At the ωB97X-D3(BJ) level, the gas-phase formation of GeH$_3$Cl and AlH$_2$Cl from GeH$_2$Cl$_2$ and AlH$_3$ via ligand exchange shows a Ge-H distance (new bond in the first product) of 1.53 Å, a Ge-H Mayer bond order (new bond in the first product) of 0.95, a Hirshfeld charge on the Ge in the first product of 0.33 e, a Al-Cl distance (new bond in the second product) of 2.10 Å, a Al-Cl Mayer bond order (new bond in the second product) of 1.18 and a Hirshfeld charge on the Al in the second product of 0.52 e.